Calculations on Sn3GeSi8 (Cm) (-0.75% uniaxial strain along [001]) with DFT-r2SCAN yield a longest distance from Sn to its first shell of neighbours of 2.724 Å and a mean transverse strain of 0.137 %.
Calculations on ordered Sn$_{0.5}$Ge$_{0.5}$ (Amm2) (-1.5% uniaxial strain along [100]) with DFT-r2SCAN yield a longest distance from Sn to its first shell of neighbours of 3.531 Å and a mean transverse strain of 0.558 %.